zinc-blende SiGe (space group F-43m), P incorporated on the Si sublattice paired with P incorporated on the Ge sublattice (P_{Si}–P_{Ge}), an ordered alloy, charge +1, C3v symmetry
functional: RPBE at r2SCAN's lattice
mean P–Si distance (3 Si neighbours) at the defect P nearest Si, 64-site cell, 1 k-point: 2.315 Å
mean P–Ge distance (3 Ge neighbours) at the defect P nearest Ge, 64-site cell, 1 k-point: 2.400 Å

4H-SiC (space group P63mc), P on C's site next to vanadium (V, which isn't a vacancy) on Si's site, 4H polytype, charge +2, C3v symmetry
functional: RPBE at r2SCAN's lattice
interatomic distance d_P–Si from the defect P, averaged over 3 adjacent Si atoms: 2.181 Å